Computed values

1. Au4ZnGe2 (space group #123): PET-OMat-S (machine-learned potential) Hill-averaged shear modulus GH 8.54 GPa, Young's modulus (Voigt–Reuss–Hill average) 24.81 GPa, elastic stiffness coefficient c11 101.4 GPa, elastic stiffness coefficient c12 69.53 GPa, elastic stiffness coefficient c13 86.32 GPa, elastic stiffness coefficient c33 105.7 GPa
2. CaB2Te4 (space group #66): DFT-PBEsol Hill-averaged shear modulus GH 22.23 GPa, Young's modulus (Voigt–Reuss–Hill average) 54.91 GPa, Poisson's ratio νH in the Hill approximation 0.235, longitudinal wave velocity of the polycrystalline aggregate 3.481 km s⁻¹, isotropic aggregate VS 2.049 km s⁻¹, θD from the mean sound velocity 229.3 K
3. Zn5Se3Te2 (space group #160): Stillinger-Weber (force field) Hill-averaged shear modulus GH 32.59 GPa, Young's modulus (Voigt–Reuss–Hill average) 85.80 GPa, elastic stiffness coefficient c11 140.0 GPa, elastic stiffness coefficient c12 64.08 GPa, elastic stiffness coefficient c13 47.65 GPa, elastic stiffness coefficient c33 111.5 GPa
4. La4Ga2Al (space group R-3m): SevenNet-0 (machine-learned potential) Hill-averaged shear modulus GH 7.27 GPa, Young's modulus (Voigt–Reuss–Hill average) 20.46 GPa, elastic stiffness coefficient c11 50.20 GPa, elastic stiffness coefficient c12 37.87 GPa, elastic stiffness coefficient c13 25.33 GPa, elastic stiffness coefficient c33 54.89 GPa
5. Ca3GeO5 (space group P-43m): SevenNet-l3i5 (machine-learned potential) Hill-averaged shear modulus GH 24.71 GPa, Young's modulus (Voigt–Reuss–Hill average) 68.02 GPa, elastic stiffness coefficient c11 116.0 GPa, elastic stiffness coefficient c12 79.68 GPa, elastic stiffness coefficient c44 30.36 GPa, Poisson's ratio νH in the Hill approximation 0.377
6. Ga2SSe2 (space group #44): DFT-PBEsol Hill-averaged shear modulus GH 21.52 GPa, Young's modulus (Voigt–Reuss–Hill average) 52.94 GPa, Poisson's ratio νH in the Hill approximation 0.230, longitudinal wave velocity of the polycrystalline aggregate 3.625 km s⁻¹, isotropic aggregate VS 2.147 km s⁻¹
7. WTiN (space group #12): SevenNet-0 (machine-learned potential) (remark: doubtful: the cell is unstable against strain in DFT) Hill-averaged shear modulus GH 83.75 GPa, Young's modulus (Voigt–Reuss–Hill average) 228.8 GPa, Poisson's ratio νH in the Hill approximation 0.366, longitudinal wave velocity of the polycrystalline aggregate 5.962 km s⁻¹, isotropic aggregate VS 2.741 km s⁻¹, θD from the mean sound velocity 399.4 K
8. AlIn3AsSb3 (space group #25): PET-OMAD-S (machine-learned potential) Hill-averaged shear modulus GH 21.08 GPa, Young's modulus (Voigt–Reuss–Hill average) 54.73 GPa, Poisson's ratio νH in the Hill approximation 0.298, empirically predicted hardness HV 3.183 GPa, longitudinal wave velocity of the polycrystalline aggregate 3.691 km s⁻¹, isotropic aggregate VS 1.979 km s⁻¹